formula; space group; system; method; remark; maximum zone-center phonon frequency (no LO-TO splitting) [cm-1]
InYSiGeO7; P1; -; MACE-MPA-0 (machine-learned potential); without LO-TO splitting; 938
K4HI3; P4/mmm; -; PBE+D3; without LO-TO splitting; 472
Ge7Si; Amm2; -; revPBE; without LO-TO splitting; 358
Sc4AlN5; C2/m; -; PET-MAD-S 1.6 (machine-learned potential); without LO-TO splitting; 668
LuRbS2; R-3m; on the lattice of CsLuS2; GGA-PBE; without LO-TO splitting; 258
Co2PtPd2Si5; P4mm; -; PET-OMat-S (machine-learned potential); without LO-TO splitting; 374
YSc2In2N5; Immm; +1.6% biaxial strain in the (001) plane; r²SCAN; without LO-TO splitting; 596
SnAgLi2; Fm-3m; -; RPBE; without LO-TO splitting; 308
TlCr2; I4/mmm; -1.5% biaxial strain in the (001) plane; PET-MAD-S 1.6 (machine-learned potential); without LO-TO splitting; 220
Zn2PBr; R3m; -; PBE+D3(BJ); without LO-TO splitting; 353
In2WB2; Imm2; -; MACE-MPA-0 (machine-learned potential); without LO-TO splitting; 587
rock-salt lanthanum antimonide; Fm-3m; +2% biaxial strain in the (001) plane; vdW-DF2; without LO-TO splitting; 102